PbMnBr4 (space group P2/m) by r2SCAN+D3(BJ)+SOC -> max. atomic spin moment ms 4.532 μB, largest orbital moment magnitude on any atom 0.007 μB
Pd6NiAu2Sn6 (space group P3m1), Ga-on-Sn substitution (GaSn) (site 4 of 6), 1 in every 18 substituted by r²SCAN -> cell length a 4.403 Å, cell parameter along the c axis 16.73 Å, mean dopant-site bond length (CN = 6) 2.573 Å, change in cell volume per atom -0.997 %
Cs3BAs2(110) slab (space group C2/c), t_film = 13.5 Å by LDA (remark: doubtful: it includes the strain energy of another functional's geometry) -> surface energy γ 0.25 J/m^2
Hf8C4N3 (space group C2/m), Zr-on-Hf substitution (ZrHf) (next to 4 C and 1 N), 1 in every 16 substituted by BEEF-vdW (remark: doubtful: it includes the strain energy of another functional's geometry) -> substitution energy 0.12 eV
NiZnAs (space group F-43m), neutral As vacancy defect (VAs), 24-atom supercell by mBEEF -> density of states within about 0.4 eV of the Fermi energy 0.425 states/eV per atom
W2MoS6 (space group P1), As-on-S substitution (AsS) (site 5 of 6), 1 in every 24 substituted by r2SCAN+D3(BJ) -> theoretical widest band gap in the vicinity of the Fermi level 0.930 eV, theoretical HOMO-LUMO energy gap ΔEHL 0.000 eV
Au6Si (space group R-3) by GGA-PBEsol (remark: doubtful) -> cell length a 11.66 Å, mean nearest-neighbour distance 2.562 Å
Pb7SSe2Te4 (space group P1), neutral Pb vacancy (site 1 of 7), 28-atom cell, from the pure elements by SCAN+rVV10 (remark: doubtful: it includes the strain energy of another functional's geometry) -> E_f 1.86 eV